Calculated properties

SevenNet-0 (machine-learned potential) run on Ti-Ta-Ru compound Ti2TaRu (Ama2) finished: mean atomic volume = 16 Å^3/atom
DFT-PBEsol run on TiVO3 (titanium vanadium oxide) (Pm-3m) (remark: not the ground state) finished: ΔH_f = -2.0 eV/atom